Computed values

With DFT-PBEsol, we obtain for GeNbNi [P63mc, #186] (at the lattice parameters of ZrNiGe) a basal-plane ρ_e-ph at 300 K of 319.4 μΩ·cm, a c-axis electron-phonon resistivity at 300 K of 52.92 μΩ·cm, an e-ph coupling constant of 0.454 and an electron MFP at 300 K of 2.135 nm.

With DFT-PBEsol, we obtain for L10 PtV a basal-plane ρ_e-ph at 300 K of 12.02 μΩ·cm, a c-axis electron-phonon resistivity at 300 K of 12.17 μΩ·cm, an e-ph coupling constant of 0.322 and an electron MFP at 300 K of 8.657 nm.

Calculations on BaGeSrZn [R3m, #160] with DFT-PBEsol (remark: doubtful) yield a basal-plane ρ_e-ph at 300 K of 89.43 μΩ·cm, a c-axis electron-phonon resistivity at 300 K of 88.96 μΩ·cm, an e-ph coupling constant of 0.179 and an electron MFP at 300 K of 7.572 nm.

Calculations on Pt2Ta5Ti [P-4m2, #115] with DFT (r2SCAN) yield a basal-plane ρ_e-ph at 300 K of 115.3 μΩ·cm, a c-axis electron-phonon resistivity at 300 K of 117.3 μΩ·cm, an e-ph coupling constant of 0.931 and an electron MFP at 300 K of 2.550 nm.

Calculations on ZnAu [R-3m] (2 + 2 superlattice) with DFT-PBEsol yield a basal-plane ρ_e-ph at 300 K of 7.293 μΩ·cm, a c-axis electron-phonon resistivity at 300 K of 9.465 μΩ·cm, an e-ph coupling constant of 0.437 and an electron MFP at 300 K of 12.46 nm. As measured, ZnAu (Pm-3m) has a resistivity of 7.9 μΩ cm (298 K).

Calculations on AgPdPtSi [P4mm, #99] with DFT (r2SCAN) yield a basal-plane ρ_e-ph at 300 K of 8.443 μΩ·cm, a c-axis electron-phonon resistivity at 300 K of 8.024 μΩ·cm, an e-ph coupling constant of 0.272 and an electron MFP at 300 K of 17.39 nm.

Calculations on scandium monoxide (ScO) [P63/mmc, #194] with DFT (r2SCAN) yield a basal-plane ρ_e-ph at 300 K of 63.01 μΩ·cm, a c-axis electron-phonon resistivity at 300 K of 14.52 μΩ·cm, an e-ph coupling constant of 0.480 and an electron MFP at 300 K of 4.767 nm.

Calculations on Al5Ir [I4/mcm, #140] with DFT (r2SCAN) yield a basal-plane ρ_e-ph at 300 K of 54.08 μΩ·cm, a c-axis electron-phonon resistivity at 300 K of 62.09 μΩ·cm, an e-ph coupling constant of 0.355 and an electron MFP at 300 K of 6.232 nm.

Calculations on Al6TiZr [P-6m2, #187] with DFT (r2SCAN) yield a basal-plane ρ_e-ph at 300 K of 40.86 μΩ·cm, a c-axis electron-phonon resistivity at 300 K of 30.32 μΩ·cm, an e-ph coupling constant of 0.647 and an electron MFP at 300 K of 4.255 nm.

Calculations on PtZn3 [I4/mmm, #139] with DFT (r2SCAN) yield a basal-plane ρ_e-ph at 300 K of 8.506 μΩ·cm, a c-axis electron-phonon resistivity at 300 K of 15.33 μΩ·cm, an e-ph coupling constant of 0.372 and an electron MFP at 300 K of 12.33 nm.

With DFT (r2SCAN), we obtain for Ga2NAs [R3m] (at 3 GPa) a basal-plane ρ_e-ph at 300 K of 38.40 μΩ·cm, a c-axis electron-phonon resistivity at 300 K of 74.40 μΩ·cm, an e-ph coupling constant of 0.230 and an electron MFP at 300 K of 14.81 nm.

Calculations on Zr2Si2TeSe [P4mm] with DFT-PBEsol (remark: doubtful) yield a basal-plane ρ_e-ph at 300 K of 20.41 μΩ·cm, a c-axis electron-phonon resistivity at 300 K of 166.7 μΩ·cm, an e-ph coupling constant of 0.090 and an electron MFP at 300 K of 28.38 nm.